monoclinic Au₃SrBa₄ (100) in Cc, terminated by a half-occupied layer of Ba, with Sr beneath by DFT-r2SCAN => E_vac − E_F 2.33 eV
CaSi2 in I41/amd, (001) surface, ending in half a plane of Si over Ca by DFT-r2SCAN => E_vac − E_F 4.29 eV
hexagonal Pt₃Y₅ (101̄1) in P6₃/mcm, YPt-terminated, with Y beneath by DFT-r2SCAN => E_vac − E_F 3.13 eV
rhombohedral ordered ScSe₀.₅S₀.₅ (011̄2) in R3m, Se-terminated, with Sc beneath by DFT-r2SCAN => E_vac − E_F 3.66 eV
cubic Rh₄LaSr (110) in F4̄3m, SrLaRh₂-terminated, with 2 Rh beneath by DFT-r2SCAN => E_vac − E_F 2.74 eV
hexagonal Ni₂CaSi (0001) in P6₃/mmc, Ca-terminated, with Ni beneath by DFT-r2SCAN => E_vac − E_F 3.33 eV
monoclinic Sc₂Y (201̄) in C2/m, Y-terminated, with 2 Sc beneath by DFT-r2SCAN => E_vac − E_F 3.62 eV
monoclinic RuZnO₄ (001) in P2/c, O-terminated, with O and ZnRu beneath by DFT-r2SCAN => E_vac − E_F 6.39 eV
monoclinic Au₄MgY (201̄) in C2/m, MgAu₂-terminated, with YAu₂ beneath by DFT-r2SCAN => E_vac − E_F 4.23 eV
Ta4W3Fe in Pmmm, (010) surface, ending in Ta2W2 over Ta2WFe by DFT-r2SCAN => E_vac − E_F 4.89 eV
trigonal Sn₂Ag₂YLa (101̄0) in P3m1, terminated by La (out of LaY), with AgSn beneath by DFT-r2SCAN => E_vac − E_F 2.03 eV
BaMg2Pt2 in I4/mmm, (001) surface, ending in Ba over Pt by DFT-r2SCAN => E_vac − E_F 2.32 eV
Ca2NiAl3 in P63/mmc, (10-11) surface, ending in half a plane of Ca over Ca and 2 Al by DFT-r2SCAN => E_vac − E_F 2.66 eV
DyMg in Pm-3m, (100) surface, ending in Dy over Mg by DFT-r2SCAN => E_vac − E_F 2.90 eV
monoclinic Ir₃Ba₂O₁₀ (100) in C2/m, terminated by a half-occupied layer of O, with O beneath by DFT-r2SCAN => E_vac − E_F 4.67 eV
α-strontium disilicide (100), Si-terminated, with Sr beneath by DFT-r2SCAN => E_vac − E_F 3.60 eV
hexagonal Rh₃Ni₂Sr (0001) in P6/mmm, terminated by 3 Rh, with SrNi₂ beneath by DFT-r2SCAN => E_vac − E_F 5.10 eV
tetragonal ScNdSb (101) in I4/mmm, Sb-terminated, with Sc beneath by r²SCAN+rVV10 => E_vac − E_F 3.97 eV
hexagonal silver nickel oxide (101̄1) in P6₃/mmc, terminated by Ag (out of AgO), with O (out of AgO) and Ni beneath by DFT-r2SCAN => E_vac − E_F 4.66 eV
orthorhombic Ga₄CuPtSc₂ (001) in Amm2, Pt-terminated, with 2 Ga beneath by DFT-r2SCAN => E_vac − E_F 4.54 eV
tetragonal ordered Ta₀.₅Nb₂.₅Sb (101) in P4̄m2, terminated by 2 Sb, with 2 Nb beneath by DFT-r2SCAN => E_vac − E_F 4.39 eV
Mn2RuSi in F-43m, (110) surface, ending in Mn2RuSi over Mn2RuSi by DFT-r2SCAN => E_vac − E_F 4.46 eV
monoclinic Pd₅Se (010) in C2/m, Pd₅Se-terminated, with Pd₅Se beneath by DFT-r2SCAN => E_vac − E_F 5.00 eV
SrCa2Zn4 in Immm, (001) surface, ending in Ca over Zn by DFT-r2SCAN => E_vac − E_F 2.69 eV